matlockite-type BaFCl in P4/nmm, neutral Ba interstitial, 24-atom cell
functional: HSEsol
calculated largest energy gap near the Fermi level: 5.416 eV
calculated E_gap (HOMO-LUMO): 0.359 eV